Computed values

- (1̄11)-oriented monoclinic HfO₂ after surface hydroxylation (2.3 × 10¹⁴ terminal and 2.3 × 10¹⁴ bridging OH groups/cm²), Cl atom (bonded to Ga, and to Hf of the surface; one of 2 alike) of intact adsorbed GaCl3, adsorption density 0.76 nm⁻²: HSE06 ΔSCF on r²SCAN+rVV10 geometries (remark: its lab check passed, but had no case like this) core-level Cl 2p3/2 binding energy (from the vacuum level of the adsorbate-free surface, calibrated to one measured line) 204.33 eV